Calculated properties

Hg2TeO5 in Pna21 by a photodiode's simulation (drift-diffusion, with HSE06's gap and AMSET on r2SCAN's bands) => photodiode f_3dB 3.23 GHz, bandwidth-efficiency product (BEP) 3.23 GHz, saturation current density J_sat 423.5 A/cm², quantum efficiency at a wavelength of 193 nm 100 %
hafnia in #29 by r2SCAN => crystallographic density Dx 10.47 g/cm^3, E_hull (compound itself excluded from the hull) 20 meV atom⁻¹, cohesive energy per atom 7.80 eV atom⁻¹ [observed: HfO2 (monoclinic, P21/c): cohesive energy 7.81 eV per atom (atomization enthalpy at 298 K, thermochemical cycle); HfO2 (phase not stated): density 10.2 g/cm³]